{"formula": "cubic Mo3Al", "sg": "Pm-3n, #223", "case": "Cr3Si prototype, fully relaxed shear in the (001)[110] slip system", "xc": "DFT-r2SCAN", "shortest Mo-Al distance (among the unstrained crystal's neighbours, at the highest stress) [Å]": 2.6, "longest Mo-Al distance (among the unstrained crystal's neighbours, at the highest stress) [Å]": 3.13, "shortest Mo-Mo distance (among the unstrained crystal's neighbours, at the highest stress) [Å]": 2.46, "longest Mo-Mo distance (among the unstrained crystal's neighbours, at the highest stress) [Å]": 2.66}